Simulation summary

Crystal, System, Method, Remark, NQCC C_Q for ²H [MHz], Quadrupolar asymmetry parameter ηQ
amorphous form of In2O3, "H atom (neighbours In at 1.84 Å (which has 6 O), In at 1.97 Å (5 O), In at 2.18 Å (5 O); nearest O at 2.38 and 2.40 Å) at an O vacancy holding two H (charge 0; as two H on metals; the missing O was bonded to 4 In; nearest metals In at 2.0 Å, In at 2.2 Å, In at 2.3 Å, In at 2.6 Å and In at 3.7 Å)", HSE06 on r2SCAN geometries, "such values missed their lab check, which had only other elements; a learned potential made the glass", 0.048, 0.86